First-principles data

Formula  Functional  Remark  Rate per path of the adatom exchange mechanism with a surface-layer atom at 25 °C [s⁻¹]  Rate per path of the adatom exchange mechanism with a surface-layer atom at 100 °C [s⁻¹]  Rate per path of the adatom exchange mechanism with a surface-layer atom at 250 °C [s⁻¹]  Rate per path of the adatom exchange mechanism with a surface-layer atom at 400 °C [s⁻¹]
individual Cu ad-atom on Cu(100) whose topmost layer has one in four atoms replaced by W  transition-state theory on PBEsol  not checked against measurements; a lower route may have been missed; the added element's arrangement is assumed; the prefactor is assumed, and may be tenfold off  19000  900000  7.1e+07  8e+08